Simulation summary

compound, case, functional, remark, IIR per cell (E ⊥ surface) [km/mol]
otherwise H-covered Si(001)-2×1, "band of the antisymmetric Ge-H stretch of GeH3 bonded to Si (4 modes per cell) at the reacting site after the step Ge2H6(g) → GeH3* + GeH3* (at the two atoms of one dimer (bare Si and bare Si)), 2.4 nm² cell", rev-vdW-DF2, not checked against measurements; the product may have lower forms, 15